{"formula": "SrNi(SO4)2", "sg": "R-3", "case": "at 600 K", "xc": "r²SCAN+U", "lattice contribution to the thermal conductivity along a within one grain of size 100 nm [W/m·K]": 1.5, "grain-interior phonon thermal conductivity parallel to b at 100 nm grain size [W/m·K]": 1.5, "c-axis lattice thermal conductivity of a single 100 nm grain [W/m·K]": 1.0}
{"formula": "Ca₂Hf₃O₈", "sg": "C2/m", "case": "at 300 kelvin", "xc": "DFT-r2SCAN", "lattice contribution to the thermal conductivity along a within one grain of size 100 nm [W/m·K]": 3.1, "grain-interior phonon thermal conductivity parallel to b at 100 nm grain size [W/m·K]": 4.4, "c-axis lattice thermal conductivity of a single 100 nm grain [W/m·K]": 5.4}
{"formula": "ZnPtO₃", "sg": "R-3", "case": "at 300 kelvin", "xc": "DFT-r2SCAN", "lattice contribution to the thermal conductivity along a within one grain of size 100 nm [W/m·K]": 8.6, "grain-interior phonon thermal conductivity parallel to b at 100 nm grain size [W/m·K]": 8.6, "c-axis lattice thermal conductivity of a single 100 nm grain [W/m·K]": 4.6}
{"formula": "MnIn₂Se₃S", "sg": "P1", "case": "at 600 kelvin", "xc": "r²SCAN+rVV10", "lattice contribution to the thermal conductivity along a within one grain of size 100 nm [W/m·K]": 1.2, "grain-interior phonon thermal conductivity parallel to b at 100 nm grain size [W/m·K]": 1.2, "c-axis lattice thermal conductivity of a single 100 nm grain [W/m·K]": 1.6}
{"formula": "Rb₂PdTe₂", "sg": "Immm", "case": "at 300 kelvin", "xc": "r²SCAN+rVV10", "lattice contribution to the thermal conductivity along a within one grain of size 100 nm [W/m·K]": 2.1, "grain-interior phonon thermal conductivity parallel to b at 100 nm grain size [W/m·K]": 0.88, "c-axis lattice thermal conductivity of a single 100 nm grain [W/m·K]": 0.83}
{"formula": "MnZrS₃", "sg": "P2₁/m", "case": "at 300 kelvin", "xc": "DFT-r2SCAN", "lattice contribution to the thermal conductivity along a within one grain of size 100 nm [W/m·K]": 1.7, "grain-interior phonon thermal conductivity parallel to b at 100 nm grain size [W/m·K]": 3.7, "c-axis lattice thermal conductivity of a single 100 nm grain [W/m·K]": 3.0}
{"formula": "Cd2OS", "sg": "I-42d", "case": "at 300 K", "xc": "DFT-r2SCAN", "lattice contribution to the thermal conductivity along a within one grain of size 100 nm [W/m·K]": 3.4, "grain-interior phonon thermal conductivity parallel to b at 100 nm grain size [W/m·K]": 3.4, "c-axis lattice thermal conductivity of a single 100 nm grain [W/m·K]": 3.2}
{"formula": "CaNiSi2O6", "sg": "C2/c", "case": "at 600 K", "xc": "r²SCAN+U", "lattice contribution to the thermal conductivity along a within one grain of size 100 nm [W/m·K]": 2.9, "grain-interior phonon thermal conductivity parallel to b at 100 nm grain size [W/m·K]": 2.7, "c-axis lattice thermal conductivity of a single 100 nm grain [W/m·K]": 5.1}
{"formula": "BaSb", "sg": "P-62m", "case": "at 300 kelvin", "xc": "r²SCAN+rVV10", "lattice contribution to the thermal conductivity along a within one grain of size 100 nm [W/m·K]": 1.5, "grain-interior phonon thermal conductivity parallel to b at 100 nm grain size [W/m·K]": 1.5, "c-axis lattice thermal conductivity of a single 100 nm grain [W/m·K]": 1.6}
{"formula": "Zn3CoO4", "sg": "Pmn21", "case": "at 300 K", "xc": "r²SCAN+U", "lattice contribution to the thermal conductivity along a within one grain of size 100 nm [W/m·K]": 17, "grain-interior phonon thermal conductivity parallel to b at 100 nm grain size [W/m·K]": 18, "c-axis lattice thermal conductivity of a single 100 nm grain [W/m·K]": 22}
{"formula": "L10 MnPd", "sg": "P4/mmm", "case": "at 600 K", "xc": "DFT-r2SCAN", "remark": "metallic, and in good metals electrons carry most of the heat; by PBEsol, their part is 61 W/(m K) at 300 K; the lattice part leaves out scattering by electrons, so may be too high", "lattice contribution to the thermal conductivity along a within one grain of size 100 nm [W/m·K]": 5.3, "grain-interior phonon thermal conductivity parallel to b at 100 nm grain size [W/m·K]": 5.3, "c-axis lattice thermal conductivity of a single 100 nm grain [W/m·K]": 4.2}
{"formula": "CaTiO₃", "sg": "P2₁/c", "case": "at 300 kelvin", "xc": "DFT-r2SCAN", "lattice contribution to the thermal conductivity along a within one grain of size 100 nm [W/m·K]": 3.5, "grain-interior phonon thermal conductivity parallel to b at 100 nm grain size [W/m·K]": 3.6, "c-axis lattice thermal conductivity of a single 100 nm grain [W/m·K]": 3.2}
{"formula": "RbNdSe₂", "sg": "R-3m", "case": "at 300 kelvin", "xc": "r²SCAN+rVV10", "lattice contribution to the thermal conductivity along a within one grain of size 100 nm [W/m·K]": 3.0, "grain-interior phonon thermal conductivity parallel to b at 100 nm grain size [W/m·K]": 3.0, "c-axis lattice thermal conductivity of a single 100 nm grain [W/m·K]": 1.5}
{"formula": "BaLaCuO₂(BO₃)", "sg": "P4bm", "case": "at 300 kelvin", "xc": "DFT-r2SCAN", "lattice contribution to the thermal conductivity along a within one grain of size 100 nm [W/m·K]": 2.4, "grain-interior phonon thermal conductivity parallel to b at 100 nm grain size [W/m·K]": 2.4, "c-axis lattice thermal conductivity of a single 100 nm grain [W/m·K]": 1.1}
{"formula": "ZrSnO₄", "sg": "I-4m2", "case": "at 600 kelvin", "xc": "DFT-r2SCAN", "lattice contribution to the thermal conductivity along a within one grain of size 100 nm [W/m·K]": 8.3, "grain-interior phonon thermal conductivity parallel to b at 100 nm grain size [W/m·K]": 8.3, "c-axis lattice thermal conductivity of a single 100 nm grain [W/m·K]": 4.1}
{"formula": "BaPd(PO4)2", "sg": "R-3", "case": "at 300 K", "xc": "DFT-r2SCAN", "lattice contribution to the thermal conductivity along a within one grain of size 100 nm [W/m·K]": 4.1, "grain-interior phonon thermal conductivity parallel to b at 100 nm grain size [W/m·K]": 4.1, "c-axis lattice thermal conductivity of a single 100 nm grain [W/m·K]": 1.9}